Computed values

| Crystal | Space group | Method | Density [g/cm³] | Energy above competing phases [meV/atom] | Cohesive energy [eV/atom] | States at Fermi level [per eV per atom] |
|---|---|---|---|---|---|---|
| Ti4Pb | I4/m | DFT-r2SCAN | 7.18 | -11 | 4.43 | 0.26 |